Task: estimate the r²SCAN result for a Zn atom (with a share of the trapped electrons; neighbours O at 2.00, 2.03 and 2.24 Å; nearest metal Zn at 2.64 Å; 1.71 Å from the defect) at an O vacancy (charge 0; the missing O was bonded to 1 In and 3 Zn; nearest metals Zn at 1.5 Å, Zn at 1.7 Å, Zn at 1.7 Å, Zn at 2.7 Å and In at 3.0 Å) in amorphous ternary oxide containing indium and zinc in a mole ratio of 1 to 1 (remark: such values missed their lab check; a learned potential made the glass; it may ionize in a larger cell; includes a lasting rearrangement of the glass).
Answer: C_Q(⁶⁷Zn) 23.0 MHz and electric field gradient asymmetry parameter 0.59

Q: What does HSE06 on r2SCAN geometries give for a Zn atom (bonded to 4 O at 1.91 to 2.00 Å) in amorphous InGaZnO_x (In/Ga/Zn molar ratio 1/1/4) (non-defective cell, melt-quench realization 1) (remark: such values missed their lab check; a learned potential made the glass)?
A: The C_Q(⁶⁷Zn) is -14.4 MHz.